PET-OMat-S (machine-learned potential) run on ordered Zr0.25Ti0.75Te3 [Cm] (remark: doubtful: it includes the strain energy of another functional's geometry) finished: E_mix (ref. ZrTe3 and TiTe3, both P21/m) = 7.610 meV/atom
HSEsol run on Zr3TiTe12 [Cm] (remark: doubtful: it includes the strain energy of another functional's geometry) finished: E_mix (ref. ZrTe3 and TiTe3, both P21/m) = 5.499 meV/atom